Calculated properties

We ran r²SCAN+rVV10//rev-vdW-DF2 on the reaction CCHCC* → CHC* + C2* on Ir(211) (remark: the same calculation in rev-vdW-DF2 missed its lab check) and found that its activation barrier from the adsorbed reactant is 1.11 eV. We ran rev-vdW-DF2 on the reaction Mo((CH3)3CN)2(N(CH3)2)(NH2)* → Mo((CH3)3CN)2(NH2)* + N(CH3)2* on Mo/N-terminated β-Mo2N(001) (remark: this method missed its lab check; the program warned about an electronic state) and found that its activation barrier from the adsorbed reactant is 1.23 eV. When the reaction BF* → B* + F* on Ru(0001) is calculated with optB88-vdW//rev-vdW-DF2 (remark: the same calculation in rev-vdW-DF2 missed its lab check), the activation barrier from the adsorbed reactant is 1.99 eV. We ran optB88-vdW//rev-vdW-DF2 on the reaction Ta((CH3)3CN)(NH2)* → Ta((CH3)3CN)* + NH2* on N-terminated ε-TaN(10-11) (remark: the same calculation in rev-vdW-DF2 missed its lab check) and found that its activation barrier from the adsorbed reactant is 0.95 eV. We ran optB88-vdW//rev-vdW-DF2 on the surface reaction cyclo[CH(O)CH2CH2CHCHCH2CH2CH](ads) → cyclo[CCH2CH2CH(O)CHCH2CH2CH](ads) + H(ads) on Rh(111) (remark: the same calculation in rev-vdW-DF2 missed its lab check) and found that its activation barrier from the adsorbed reactant is 0.46 eV. We ran optB88-vdW//rev-vdW-DF2 on CHNH2* dissociation to NH2* + CH* on CoSi2(111)-Si (remark: the same calculation in rev-vdW-DF2 missed its lab check) and found that its activation barrier from the adsorbed reactant is 0.81 eV. We ran RPBE//rev-vdW-DF2 on the reaction cyclo[C(CH2CH3)CH2CH2CH2CH]* → cyclo[C(CH2CH3)CH2CH2CHCH]* + H* on Si-terminated NiSi2(111) (remark: the reactant is unbound in this method, so this means little) and found that its activation barrier from the adsorbed reactant is 0.89 eV. We ran rev-vdW-DF2 on the reaction Nb(CH3)* → Nb(CH2)* + H* on Si-terminated NbSi2(10-12) (remark: this method missed its lab check; the barrier may be too low, as DFT didn't follow the whole path) and found that its activation barrier from the adsorbed reactant is 1.12 eV. We ran RPBE//rev-vdW-DF2 on the reaction Sc(Me-amd)* → Sc* + Me-amd* on Al/Sc-terminated Al3Sc(111) (Me-amd: N,N'-dimethylacetamidinate) and found that its activation barrier from the adsorbed reactant is 2.11 eV. When surface decomposition of CH3C(CH)CH2* to CH3C(C)CH2* + H* on the Al termination of RuAl(100) is calculated with rev-vdW-DF2 (remark: this method missed its lab check), the activation barrier from the adsorbed reactant is 1.06 eV. When the H-transfer step from adsorbed CHC(C)O to the Mo(111) surface, CHC(C)O* → CC(C)O* + H* is calculated with r²SCAN+rVV10//rev-vdW-DF2 (remark: the same calculation in rev-vdW-DF2 missed its lab check), the activation barrier from the adsorbed reactant is 1.25 eV. We ran r²SCAN+rVV10//rev-vdW-DF2 on the reaction SiHF3* → SiF3* + H* on Si-terminated hexagonal MoSi2(10-11) (remark: the same calculation in rev-vdW-DF2 missed its lab check; the saddle is mainly another motion than the bond's breaking) and found that its activation barrier from the adsorbed reactant is 0.41 eV and its energy of the transition state relative to the gas-phase reactant is 0.14 eV.